Q: What does PBEsol (partly with r2SCAN force constants) + T-matrix and Boltzmann transport give for the point defect Li$_{\mathrm{Ga}}$ in zinc-blende gallium arsenide (charge -2, defect conc. 1E20 cm-3, w/o free-carrier scattering) (remark: the same calculation in r2SCAN missed its lab check on dopants that give free carriers; the change in the bonds probably reaches beyond the atoms calculated; from a small supercell, whose images affect the defect strongly)?
A: The phonon thermal conductivity at room temperature with the defect's mass mismatch but unchanged force constants is 30.5 W/m-K.

Task: estimate the RPBE + harmonic transition-state theory on rescaled rev-vdW-DF2 geometries and vibrations result for inward migration of atomic oxygen at the (111) surface of rhodium (6 O adatoms per cell (10.6 per nm²), the least tightly bound one going from its lowest-energy absorbed state up to 2.15 Å deep to the lowest-energy one 2.15–4.3 Å deep, the rest staying on the surface) (remark: not checked against measurements).
Answer: log₁₀[k(200 °C)/s⁻¹] -6.3, log₁₀[k(300 °C)/s⁻¹] -2.9 and log₁₀[k(400 °C)/s⁻¹] -0.5

Q: What does DFT (r2SCAN) give for an In atom (with a share of the trapped electrons; neighbours O at 2.16, 2.16 and 2.28 Å; nearest metal Zn at 2.73 Å; 3.01 Å from the defect) at interstitial H (charge -1; as a hydroxyl; nearest metals In at 2.6 Å, Zn at 2.7 Å, In at 2.8 Å, Zn at 2.8 Å and Zn at 2.9 Å) in amorphous In-Zn oxide (In:Zn = 1:2) (remark: a learned potential made the glass; metals trap two of the electrons, and in HSE06 such forms are almost never as stable as charge +1; includes a lasting rearrangement of the glass)?
A: The s-electron gain inside the atomic sphere vs. the same atom with no defect is 0.14.

Q: What does rev-vdW-DF2 give for the fragmentation of the cyclic adsorbate C(CH$_{2}$CH$_{3}$)(SiH)CHCHCHCH into ethyl-Cp and SiH adspecies on the nickel/silicon-terminated (111) facet of NiSi (remark: not checked against measurements; the surface itself rearranges)?
A: The ΔE$_{r}$ (each adsorbed species calculated separately) is -0.99 eV.